First-principles data

HSE06 run on orthorhombic calcium magnesium selenide CaMgSe2 [Amm2, No. 38] finished: mean distance from Ca to its 4 nearest neighbours = 2.867 Å